Simulation summary

Measurements on YFeNi4 (P6/mmm) find a saturation moment per atom of 0.597 μB. YFeNi4 [F-43m] was studied in rMS-RPBEl, where its magnetization M equals 0.76 Bohr magnetons per atom.
Ti3GaC [Pm-3m] (+3% biaxial strain in the (001) plane, other dimensions held) was studied in DFT (r2SCAN), where its density of states N(E) averaged over approximately EF ± 0.2 eV equals 0.655 states/eV per atom, its E_strain equals 30.92 meV atom⁻¹ and its average in-plane stress (tensile positive) equals 10.71 GPa.
Within DFT (r2SCAN), MgMn2SnO6 [R3] (remark: doubtful: the gap is so narrow that the bands may be inverted) is found to have a harmonic mean of the directional hole effective masses of 0.580 m_e.
Within DFT (PBEsol), Ti2Ta3Si4 [P21/c] is found to have a calculated band gap of 0.00 eV.